## 4H-SiC, Nb_{C} center, on the 2a site with 4 Si neighbours at a mean 1.89 Å
r²SCAN with HSE06 band edges results
remark: less sure for a partly filled d or f shell; the host's gap may be too narrow
(2+/+) thermodynamic transition level above the valence band edge: 1.42 eV
(2+/+) thermodynamic transition level below the conduction band edge: 1.72 eV

## O on As's site in free-standing monolayer arsenene (buckled honeycomb)
HSE06 hybrid DFT results
remark: a charge is only barely stable; such values missed their lab check
(+/0) thermodynamic transition level above the valence band edge: 0.06 eV
(+/0) thermodynamic transition level below the conduction band edge: 2.22 eV
(+1/0) transition level referenced to vacuum: -5.80 eV

## diamond cubic Si [Fd-3m], interstitial Al
DD-RSH-CAM results
remark: a charge may not be stable; a lower state may be missing; this method missed its lab check
(2+/+) thermodynamic transition level above the valence band edge: 0.13 eV
(2+/+) thermodynamic transition level below the conduction band edge: 0.96 eV
measured: Si (Fd-3m): defect level above the valence band 0.17 eV (for Al, interstitial Al, double donor, second donor level (+/++)), defect level above the valence band 0.17 eV (for Al, interstitial Al, tetrahedral site, double donor (+/++), approximate, DLTS and EPR)

## β-Si3N4, Mg_{Si} center
DD-RSH-CAM results
(-/2-) thermodynamic transition level above the valence band edge: 2.18 eV
(-/2-) thermodynamic transition level below the conduction band edge: 4.71 eV